r2SCAN+rVV10 gives anatase TiO₂(001) after O-to-Cl exchange of 5.5 O atoms/nm² (2 Cl per O removed), starting from the clean surface (1.28 nm² supercell) (remark: a rebuilt layer, which a real surface needn't reach; from a provisional projection; the starting surface has a lower form) a mean ICOHP of the intact back bonds to O before the modification (surface Ti bonded to 1 Cl of the added atoms) of -4.54 eV and a mean ICOHP of the intact back bonds to O after the modification (surface Ti bonded to 1 Cl of the added atoms) of -4.69 eV.
r2SCAN+rVV10 predicts that initially bare hexagonal La2O3(0001), after adsorbing 7.5 HBr per nm² (1.20 nm² cell) (remark: a rebuilt layer, which a real surface needn't reach; from a provisional projection) has a mean ICOHP of the intact back bonds to O before the modification (surface La bonded to 1 Br of the added atoms) of -3.58 eV and a mean ICOHP of the intact back bonds to O after the modification (surface La bonded to 1 Br of the added atoms) of -3.39 eV.